{"formula": "substitutional H on an O site in amorphous indium germanium oxide (In/Ge = 5/1)", "case": "Fermi level at the conduction band minimum (CBM), statistics over 12 possible electron trap sites", "xc": "HSE06 (relaxed in HSE06)", "remark": "a learned potential made the glass; not checked against measurements", "proportion of sites with a stable charge of +1 [%]": 100}